Calculated properties

## PdAg2 (space group I4/mmm)
DFT-r2SCAN results
electric field gradient Vzz at Pd: 1.09 ×10²¹ V/m²
EFG asymmetry parameter η at the Pd site: 0.00
Pd quadrupolar coupling constant CQ (absolute value): 17.4 MHz
frequency of the uppermost Pd NQR line: 5.21 MHz
electric field gradient Vzz at Ag: -0.64 ×10²¹ V/m²
EFG asymmetry parameter η at the Ag site: 0.00